Formula & Space group & System & Method & Remark & Bulk modulus [GPa] & measured \\
\hline
Pd2Bi & Cmc21 & - & MACE-MPA-0 (machine-learned potential) & - & 97 & - \\
trigonal Pb4Sn2STe5 & P3m1, #156 & - & GGA-PBEsol & - & 47 & - \\
orthorhombic TiNb2Ga3 & Cmmm, #65 & at the lattice parameters of TiV2Ga3 & r²SCAN & - & 236 & - \\
tetragonal Ti2Ir2In & P4/mbm, #127 & - & MACE-MPA-0 (machine-learned potential) & - & 157 & - \\
cubic Sc4PbTe3 & Pm-3m, #221 & - & MACE-MPA-0 (machine-learned potential) & - & 58 & - \\
orthorhombic Mg2Cd3Se4Te & Imm2, #44 & - & MACE-MPA-0 (machine-learned potential) & - & 40 & - \\
GdPdSn & P-62m & on the lattice of GdPdAl & GGA-PBEsol & - & 152 & - \\
molysite (FeCl3) & R-3 & - & rVV10 & not the ground state & 20 & - \\
tetragonal Cs2MgSnTe4 & I-42m, #121 & - & PET-MAD-S 1.6 (machine-learned potential) & - & 17 & - \\
GaB2 & P6/mmm & - & GGA-PBEsol & - & 164 & - \\
tetragonal MgMnNi2N & P4/mmm, #123 & - & MACE-MPA-0 (machine-learned potential) & - & 139 & - \\
fcc Ir & Fm-3m & - & GGA-PBEsol & - & 391 & bulk modulus = 355 GPa (fcc, 300 K) \\
rhombohedral Ta2ZnC & R-3m, #166 & at the lattice parameters of Mo2ZnC & PET-OMAD-S (machine-learned potential) & - & 243 & - \\
BaMgAg2Ta2O8 & P-3 & - & SevenNet-0 (machine-learned potential) & - & 74 & - \\
Sc2NbB6 & P6/mmm & - & PET-OMAD-S (machine-learned potential) & - & 202 & - \\
Mn3Pb & P63/mmc & at 2 GPa & GGA-PBEsol & - & 144 & - \\